[HSE06 on r2SCAN geometries] amorphous indium zinc oxide with an atomic In:Zn ratio of 1:5, O atom (bonded to 4 Zn at 1.92 to 2.02 Å) (the higher in coupling of 2 such), defect-free, quenched sample 2 (remark: such values missed their lab check; a learned potential made the glass): ¹⁷O quadrupolar coupling constant C_Q = 1.71 MHz
[HSE06] alpha-quartz SiO2 in #154, Ir_{Si} center, charge +2, spin 1/2, about C2 symmetry, nucleus: Ir with 4 O at 1.77 to 1.80 Å, part of the defect and with the most spin (remark: transition-metal guests' couplings missed their lab check; much of the isotropic part may be the PAW potential's error; the PAW potential made test molecules' isotropic parts too large; the orbital term is left out, and may be large; the isotropic part lacks core polarization; in a test radical the isotropic part was over 25% off the all-electron value): smallest-magnitude principal value of the ¹⁹³Ir hyperfine tensor = -71.4 MHz, ¹⁹³Ir A-tensor principal component (middle by magnitude) = -93.2 MHz, iridium-193 hyperfine tensor eigenvalue with the largest absolute value = -131 MHz
[transition-state theory on r2SCAN+rVV10] clean copper (111) surface, reaction Hf(NMe2)4 → C8H23HfN4* + H* (by C-H scission; Hf(NMe2)4 = tetrakis(dimethylamido)hafnium) at a full inhibitor layer of pyridine (bound by pyridine → C5H4N* + ½ H2; 4.7 per nm²), less one molecule per cell,, 1.48 nm² cell, gas at 10 Pa (remark: not checked against measurements; from a constrained structure, not a true saddle; with estimated vibrations): Arrhenius activation energy of the reaction from the adsorbed state at 250 °C = 1.38 eV, log10 of the frequency factor for reaction of the adsorbed molecule in s⁻¹ at 250 °C = 9.9, decadic logarithm of the rate coefficient in s⁻¹ for reaction out of the adsorbed state at 250 °C = -3.4, log10 of the reactive sticking probability at 250 °C = -14.1
[r2SCAN+rVV10] hydrogenated amorphous silicon carbonitride (SiCN:H) with 21% H (modelled as Si46N32C26H28), one Xe atom, at one cell's lowest site, centred 2.22 Å from the nearest atom of the undisturbed glass, closest contact Xe to H 2.30 Å, at rest (remark: the glass is a bond-switching model): rigid-host harmonic ω_max of the guest = 120 cm-1, harmonic vibrational frequency of the guest's 2nd highest mode with the glass atoms frozen = 100 cm-1, 3rd highest harmonic frequency of the guest (host atoms fixed) = 80 cm-1